DFT results

## CdHg2ZnS4 (R3m), gallium substitutional on zinc (Ga_Zn), 1/4 substitution
PET-MAD-S 1.6 (machine-learned potential) results
ΔE_sub: 0.41 eV

## Ca2MgAsSb (Cmc21), scandium substitutional on calcium (Sc_Ca) (9-fold site), 1/12 substitution
r2SCAN+rVV10 results
ΔE_sub: 1.18 eV

## Pd6Cu2Ge (C2/m), gallium substitutional on germanium (Ga_Ge), 1/4 substitution
DFT-PBEsol results
ΔE_sub: -0.32 eV

## Ge3AsP2 (C2/m), indium substitutional on germanium (In_Ge) (next to 1 Ge and 3 P), 1/18 substitution
DFT (LDA) results
remark: doubtful: it includes the strain energy of another functional's geometry
ΔE_sub: 0.18 eV

## Zr4N3 (P-1), molybdenum substitutional on zirconium (Mo_Zr) (5-fold site), 1/16 substitution
optPBE-vdW results
remark: doubtful: it includes the strain energy of another functional's geometry
ΔE_sub: 2.92 eV

## CrB-type zirconium monosilicide, gallium substitutional on silicon (Ga_Si), 1/12 substitution
DFT-HSE06 results
ΔE_sub: 0.34 eV

## Sc4InN3 (P63/mmc), zirconium substitutional on scandium (Zr_Sc) (3-fold site), 1/24 substitution
DFT-HSE06 results
remark: doubtful: it includes the strain energy of another functional's geometry
ΔE_sub: 0.50 eV

## zinc metagermanate (Pnma), phosphorus substitutional on zinc (P_Zn), 1/8 substitution
DFT-PBEsol results
ΔE_sub: 2.60 eV

## Li2Nb2Se3S (P3m1), titanium substitutional on niobium (Ti_Nb) (next to 3 S and 3 Se), 1/8 substitution
DFT-HSE06 results
remark: doubtful: it includes the strain energy of another functional's geometry
ΔE_sub: -0.15 eV

## Ga3AlP3As (Pmm2), Te substituting for P (site 3 of 6), 1 in 12
DFT-HSE06 results
ΔE_sub: 1.74 eV

## Cd3ZnS2Te2 (Pmm2), iodine substitutional on tellurium (I_Te) (next to 2 Cd and 2 Zn), 1/8 substitution
MS1 results
remark: doubtful: it includes the strain energy of another functional's geometry
ΔE_sub: 1.04 eV

## Hf4BiAsP2 (P-6m2), yttrium substitutional on hafnium (Y_Hf) (3-fold site), 1/16 substitution
DFT-PBEsol results
ΔE_sub: -0.45 eV

## Sr2PtPd3 (R-3m), zinc substitutional on platinum (Zn_Pt), 1/4 substitution
SevenNet-l3i5 (machine-learned potential) results
ΔE_sub: 0.47 eV

## Cs3RbHg2Sn2 (Pm), barium substitutional on rubidium (Ba_Rb), 1/4 substitution
vdW-DF-C09 results
remark: doubtful: it includes the strain energy of another functional's geometry
ΔE_sub: -0.39 eV

## ordered Cs0.75Rb0.25Br (I4/mmm), K substituting for Rb, 1 of 5 replaced
DFT-PBEsol results
ΔE_sub: 0.10 eV

## alpha-SrSiO3 (C2/c), Ca substituting for Sr (site 2 of 2), 1 in 6
DFT-PBEsol results
ΔE_sub: 0.17 eV